Crystal, Symmetry, Functional, Calculated band-gap energy [eV]
K2PuSnBr8, P2/m, HSE, 0.12
LiCrMo2O8, P-1, r²SCAN+U, 2.73